| formula | space group | theory | electron density-of-states effective mass [m₀] | conduction band effective density of states N_c at room temperature [cm⁻³] | energy separation to the next conduction band [eV] | hole effective mass [m₀] | m*_DOS,h [m₀] | effective density of states for holes at room temperature [cm⁻³] |
|---|---|---|---|---|---|---|---|---|
| C4H14Cl2N2 | P21/c, no. 14 | r2SCAN+rVV10 | 1.2 | 3.4e+19 | 0.43 | 2.2 | 2.6 | 1e+20 |
| YScSe3 | C2/m | r2SCAN+rVV10 | 0.93 | 2.2e+19 | 0.50 | 0.46 | 0.50 | 9e+18 |